{"compound": "a Si vacancy near the interface of SiO2 on Si(110)", "system": "6.7 Å into the Si from interface 1, at a site bonded to 4 Si", "method": "TASK", "remark": "one site in one model; the same calculation in HSE06 missed its lab check", "defect level (0/-1) above EV of silicon [eV]": 0.62}
{"compound": "Si dangling bond back-bonded to two Si atoms and one O atom near the interface of the HfO₂/nitrided SiO₂/Si(001) stack", "system": "interface 4 (lower Si(001) face in contact with SiO₂), 0.4 Å into the Si", "method": "DFT-HSE06", "remark": "one site in one model; this method failed its lab check", "defect level (+1/0) above EV of silicon [eV]": 0.24, "trap level depth Ec − Et for the +1/0 transition, relative to Ec of silicon [eV]": 0.89, "+1/0 trap level above the valence band edge of amorphous HfO₂ [eV]": 3.37, "thermodynamic transition level (+1/0), energy below the conduction band minimum of amorphous HfO₂ [eV]": 2.18, "+1/0 trap level above the valence band edge of amorphous SiO₂ [eV]": 4.19, "thermodynamic transition level (+1/0), energy below the conduction band minimum of amorphous SiO₂ [eV]": 3.28}
{"compound": "interstitial H near the Si₃N₄/Si(001) interface", "system": "d = 0.5 Å into Si from interface 1, N-bonded (1) for q = +1, Si-bonded (1) for q = -1", "method": "DFT-HSE06", "remark": "one site in one model; one charge is only metastable; the H stays a proton, with its electrons on the stack's own atoms; its depth differs with its charge; this method missed its lab check", "defect level (+1/0) above EV of silicon [eV]": 1.19, "trap level depth Ec − Et for the +1/0 transition, relative to Ec of silicon [eV]": -0.06, "+1/0 trap level above the valence band edge of amorphous Si₃N₄ [eV]": 2.70, "thermodynamic transition level (+1/0), energy below the conduction band minimum of amorphous Si₃N₄ [eV]": 1.75}
{"compound": "interstitial H near the Si₄O₅N₂/Si(001) interface", "system": "5.5 Å from interface 1 into the Si, q = +1: bonded to 2 Si, q = -1: bonded to 1 Si", "method": "HISS", "remark": "one site in one model; its depth differs with its charge; the same calculation in HSE06 missed its lab check", "defect level (+1/-1) above EV of silicon [eV]": 1.11}